Computed values

| Compound | Space group | System | Theory | Remark | Surface energy per unit area [J/m^2] | measured |
|---|---|---|---|---|---|---|
| ZrNi5Al4 | P4/mmm | (110) surface, 8.2 Å film | DFT (LDA) | doubtful: it includes the strain energy of another functional's geometry | 2.05 | - |
| FeNi$_4$ (1 0 0) surface | C2/m | t$_{film}$ = 7.1 Å | PET-OMat-S (machine-learned potential) | - | 2.43 | - |
| AgTeSe$_4$ (1 1 0) surface | P2/c | t$_{film}$ = 7.9 Å | optPBE-vdW | doubtful: it includes the strain energy of another functional's geometry | 0.18 | - |
| CsO$_4$Br (0 0 1) surface | I4$_1$/amd | t$_{film}$ = 14.8 Å | HSE12s | doubtful: it includes the strain energy of another functional's geometry | 0.08 | - |
| Ti$_2$CoCu (1 1 0) surface | P4mm | t$_{film}$ = 4.3 Å | EAM (force field) | - | 1.59 | - |
| SrSnS2 | Pmn21 | (100) surface, 8.3 Å film | DFT-PBEsol | - | 0.50 | - |
| Ba$_2$CuO$_3$ (1 0 0) surface | Immm | t$_{film}$ = 3.8 Å | r2SCAN+rVV10 | - | 0.90 | - |
| pyrite-type PbO$_2$ (0 0 1) surface | Pa-3 | t$_{film}$ = 5.4 Å | DFT-HSE06 | doubtful: it includes the strain energy of another functional's geometry | 0.97 | - |
| ScPd$_2$In$_7$ (1 0 0) surface | I4/mmm | t$_{film}$ = 4.5 Å | DFT-HSE06 | doubtful: it includes the strain energy of another functional's geometry | 0.88 | - |
| BaAg$_2$Al$_2$ (1 0 0) surface | P4/nmm | t$_{film}$ = 9.2 Å | SOGGA | doubtful: it includes the strain energy of another functional's geometry | 0.88 | - |
| V2FeNiSn2 | I-42d | (110) surface, 6.1 Å film | DFT-PBEsol | doubtful | 2.12 | - |
| GaAlB$_2$P$_4$ (0 1 0) surface | Cm | t$_{film}$ = 7.0 Å | DFT-HSE06 | doubtful: it includes the strain energy of another functional's geometry | 0.97 | - |
| TiV$_3$ (1 1 0) surface | Cmcm | t$_{film}$ = 9.9 Å | DFT-HSE06 | doubtful: it includes the strain energy of another functional's geometry | 2.30 | - |
| RuRh$_4$ (10-11) surface | R-3m | t$_{film}$ = 6.9 Å | DFT-HSE06 | doubtful: it includes the strain energy of another functional's geometry | 2.66 | - |
| Al$_2$O$_3$ (0 0 1) surface | P2$_1$/c | t$_{film}$ = 10.1 Å | MACE-MPA-0 (machine-learned potential) | - | 1.14 | Al2O3 (phase not stated): mean surface energy = 0.905 J/m² (face) |
| Nb4WMo5 | P4/mmm | (110) surface, 6.8 Å film | DFT (LDA) | doubtful: it includes the strain energy of another functional's geometry | 3.30 | - |
| FeCoNi3 | I4mm | (110) surface, 3.5 Å film | DFT (LDA) | doubtful: it includes the strain energy of another functional's geometry | 3.30 | - |
| NbW$_6$Mo$_5$ (0 0 1) surface | Immm | t$_{film}$ = 20.1 Å | DFT-HSE06 | doubtful: it includes the strain energy of another functional's geometry | 3.58 | - |
| BaAg$_2$ (11-20) surface | P6/mmm | t$_{film}$ = 14.4 Å | PET-MAD-S 1.6 (machine-learned potential) | - | 0.65 | - |
| InGaPSb (1 0 0) surface | Pmm2 | t$_{film}$ = 14.7 Å | rev-vdW-DF2 | doubtful: it includes the strain energy of another functional's geometry | 0.43 | - |
| La$_2$ZnIn (1 1 0) surface | P4/mmm | t$_{film}$ = 10.6 Å | HSE12 | doubtful: it includes the strain energy of another functional's geometry | 0.85 | - |
| Zr$_3$N$_4$ (11-20) surface | R-3m | t$_{film}$ = 6.8 Å | DFT-HSE06 | - | 2.03 | - |
| Ti$_5$Sb (0 1 0) surface | Cmmm | t$_{film}$ = 13.0 Å | DFT (LDA) | doubtful: it includes the strain energy of another functional's geometry | 2.49 | - |
| Mg4IrCu | P4/mmm | (101) surface, 9.1 Å film | DFT-r2SCAN | - | 1.33 | - |
| Co3Al4 | R-3m | (10-11) surface, 10.2 Å film | DFT-r2SCAN | - | 2.08 | - |
| Rb$_2$VSe$_5$ (0 0 1) surface | C2 | t$_{film}$ = 14.8 Å | MACE-MPA-0 (machine-learned potential) | not the ground state | 0.16 | - |
| BeSnSb$_2$ (1 1 0) surface | I-42d | t$_{film}$ = 19.2 Å | DFT-r2SCAN | - | 0.70 | - |
| Ti$_3$In (1 1 1) surface | Pm-3m | t$_{film}$ = 7.1 Å | DFT-r2SCAN | - | 1.82 | - |
| CrCo$_5$ (0 1 0) surface | Cm | t$_{film}$ = 3.7 Å | MACE-MPA-0 (machine-learned potential) | - | 2.60 | - |
| Mg$_4$La$_2$PtCu (0 1 0) surface | Amm2 | t$_{film}$ = 10.8 Å | DFT-PBEsol | - | 1.05 | - |
| CoNi3 | Imm2 | (100) surface, 7.3 Å film | DFT-r2SCAN | - | 2.48 | - |
| Ba$_2$HgO$_2$Br$_2$ (0 1 0) surface | C2/m | t$_{film}$ = 10.6 Å | DFT-PBEsol | - | 0.47 | - |